Computed values

At the DFT-HSE06 level, the (001) surface of VTaO4 (space group P21/c) (10.0 Å film) shows a magnetic moment per atom of 0.3 μB/atom.
At the DFT-HSE06 level, the (10-10) surface of CuGaMn (space group P6_3/mmc, #194) (10.6 Å film) shows a magnetic moment per atom of 1.3 μB/atom.
According to HISS, the (11-20) surface of SrCuO6I (space group P312) (5.1 Å film) has a magnetic moment per atom of 0.0 μB/atom.
At the optB88-vdW level, In2NiSc3 (space group P4/mmm, #123) (remark: doubtful: a missing or small moment may come from starting with too little spin, or none) shows a magnetic moment per atom of 0.0 μB/atom.
At the DFT-HSE06 level, the (10-10) surface of Fe6Ge2Si (space group P-62m, #189) (16.7 Å film) shows a magnetic moment per atom of 1.7 μB/atom.
At the r2SCAN+D3(BJ) level, a two-dimensional crystal of tolbachite (Cl2Cu) (1 layer) shows a magnetic moment per atom of 0.3 μB/atom.
At the HISS level, CoH6LaSr (space group F-43m, #216) shows a magnetic moment per atom of 0.2 μB/atom.
According to HISS, the (11-20) surface of Co2NiAl3 (space group P3m1) (8.1 Å film) has a magnetic moment per atom of 0.6 μB/atom.